Computed values

Within r²SCAN+D3(BJ)-ATM, a neutral Al vacancy in Zr5Al2C3 (C2/m) (30-atom cell, from the pure elements) (remark: doubtful: it includes the strain energy of another functional's geometry) is found to have a formation energy of 2.79 eV. Within r2SCAN, Sn2Si3Ge3C2 (#156) is found to have a computed band-gap energy of 0.00 eV. Within LAK, In2AlPSb2 (010) (#44) (11.0 Å slab) (remark: doubtful: it includes the strain energy of another functional's geometry) is found to have a surface energy γ of 0.56 J/m^2. CsRbS3 (#36) was studied in r2SCAN, where its computed band-gap energy equals 1.73 eV. A neutral O vacancy (next to 2 Al and 1 Ge) in Al4GeO8 (C2/m) (26-atom cell, from the pure elements) was studied in r2SCAN (remark: doubtful), where its formation energy equals 6.00 eV. Within PBE, ScInGe2O7 (#5) is found to have a m_h* (harmonic average over directions) of 1.566 m_0, a G_VRH of 50.12 GPa, an E_Hill of 133.7 GPa, a polycrystalline Poisson's ratio ν (Hill average) of 0.334, a longitudinal wave speed c_L in a polycrystal of 6.486 km s⁻¹ and a transverse elastic wave velocity in the polycrystal of 3.238 km s⁻¹. Within PBE, zinc-blende AlN (110) (15.6 Å slab) is found to have an ionization potential (IP) of 5.65 eV. In experiments on AlN (P63mc), the ionisation energy is 9.5 eV (air-exposed epitaxial film, unchanged after sputter and anneal, synchrotron ARUPS). YScIn2N4 (11-20) (#166) (6.7 Å slab) was studied in LDA, where its ionization potential (IP) equals 4.39 eV. Within PBEsol, FeTeSe (Pmn21) is found to have a cell volume per atom of 18.1 Å3/atom. Within PBEsol, YSc2InN4 (#119) is found to have a m_e* of 0.27 m_0. Within PBE, the neutral arsenic vacancy (V_As) in Ge3As4 (#215) (calculated in a cell of 28 atoms) is found to have an average outward movement of the atoms coordinating the defect site of -0.293 Å and a maximum host-atom displacement of 0.299 Å. CoNiGeSi (Pmc21) was studied in SevenNet-0 (machine-learned potential), where its G_VRH equals 41.87 GPa, its E_Hill equals 115.6 GPa, its polycrystalline Poisson's ratio ν (Hill average) equals 0.381, its longitudinal wave speed c_L in a polycrystal equals 5.505 km s⁻¹, its transverse elastic wave velocity in the polycrystal equals 2.418 km s⁻¹ and its Debye characteristic temperature from elastic data equals 348.8 K.